Calculated properties

Within optB88-vdW//rev-vdW-DF2, the reaction Ti(N(CH3)2)(Cp)* → Ti(N(CH3)2)* + (Cp)* on Si/Ti-terminated C54-TiSi2(131) (axes a < b < c) (remark: the same calculation in rev-vdW-DF2 missed its lab check; a much lower path may exist; the saddle is mainly another motion than the bond's breaking) is found to have an activation barrier relative to the adsorbed reactant of 2.13 eV. Within RPBE//rev-vdW-DF2, (CH3)2NNH2* → N(CH3)2* + NH2* on Rh(111) precovered with 6.0 N atoms/nm² (surface cell area 1.01 nm²) (remark: the layer has a lower arrangement that the search missed; the layer rearranges into a higher form than its reference, and a lower one may exist) is found to have an activation barrier relative to the adsorbed reactant of 0.83 eV, a reverse activation barrier from the separately adsorbed products of 1.07 eV and a coverage-induced shift of the transition-state energy from its clean-surface value, both relative to the gas phase of 0.49 eV. Within RPBE//rev-vdW-DF2, the reaction HCO* → CH* + O* on Si-terminated tetragonal MoSi2(112) is found to have an activation barrier relative to the adsorbed reactant of 0.79 eV. the elementary step cyclo[CH2CH2CH2CH2CH2]* → cyclo[CH2CH2CH2CH2CH]* + H* over Si-terminated IrSi(011) (lattice parameters b < a < c) was studied in RPBE//rev-vdW-DF2 (remark: the reactant is unbound in this method, so this means little), where its activation barrier relative to the adsorbed reactant equals 1.11 eV. the reaction Al(CH3CH(CH2)CH3)(CH3CH(CH3)O)* → Al(CH3CH(CH2)CH3)* + CH3CH(CH3)O* on Al-terminated γ-TiAl(110) was studied in rev-vdW-DF2 (remark: this method missed its lab check), where its activation barrier relative to the adsorbed reactant equals 0.58 eV. the reaction CH2CH* → C2H2* + H* on Ni/Si-terminated NiSi(111) was studied in r²SCAN+rVV10//rev-vdW-DF2 (remark: the same calculation in rev-vdW-DF2 missed its lab check), where its activation barrier relative to the adsorbed reactant equals 1.38 eV. the H-transfer step from adsorbed CH3CHOH to the Ir(111) surface, CH3CHOH* → CH2CHOH* + H* was studied in optB88-vdW//rev-vdW-DF2 (remark: the same calculation in rev-vdW-DF2 missed its lab check), where its activation barrier relative to the adsorbed reactant equals 0.68 eV. the dissociation of adsorbed CH2CH into adsorbed CH2 and CH on the Si-terminated CoSi2(111) surface was studied in rev-vdW-DF2 (remark: this method missed its lab check), where its activation barrier relative to the adsorbed reactant equals 1.66 eV. Within optB88-vdW//rev-vdW-DF2, the reaction Mo((CH3)3CN)2(CH3)Cl* → Mo((CH3)3CN)2Cl* + CH3* on Mo(110) (remark: the same calculation in rev-vdW-DF2 missed its lab check; a ligand is bound by another atom than usual; further bonds break past the saddle) is found to have an activation barrier relative to the adsorbed reactant of 0.17 eV. SiCl2I2(ads) → SiClI2(ads) + Cl(ads) on Ni-terminated δ-Ni2Si(100) (axes b < a < c) was studied in r²SCAN+rVV10//rev-vdW-DF2 (remark: the same calculation in rev-vdW-DF2 missed its lab check; the saddle is mainly another motion than the bond's breaking), where its activation barrier relative to the adsorbed reactant equals 0.38 eV and its TS energy vs. gas-phase reactant equals -1.50 eV. the H-transfer step from adsorbed CH2CNHC to the Ru(0001) surface, CH2CNHC* → CH2CNC* + H* was studied in rev-vdW-DF2 (remark: this method missed its lab check), where its activation barrier relative to the adsorbed reactant equals 1.23 eV. the reaction Ru(C6H6)(chd)* → Ru(chd)* + C6H6* on Ru/Si-terminated CsCl-type RuSi(110) (chd: 1,3-cyclohexadiene) was studied in r²SCAN+rVV10//rev-vdW-DF2 (remark: the same calculation in rev-vdW-DF2 missed its lab check; only an estimate, as no saddle converged), where its activation barrier relative to the adsorbed reactant equals 2.23 eV and its TS energy vs. gas-phase reactant equals 1.24 eV.